Task: estimate the r²SCAN result for MoTe₂ (No. 187).
Answer: powder d_eff 5.83 pm/V, max. d_SHG (all polarizations parallel) 8.44 pm/V and nonlinear optical Miller delta δ_M 0.002 pm/V

Task: estimate the r²SCAN result for Ag₃ZrF₇ (No. 8).
Answer: powder d_eff 1.41 pm/V, max. d_SHG (all polarizations parallel) 3.02 pm/V and nonlinear optical Miller delta δ_M 0.190 pm/V